Calculations on SiSnO4 (P-4m2) with HSE06@PBE yield a theoretical minimum direct band gap of 3.506 eV.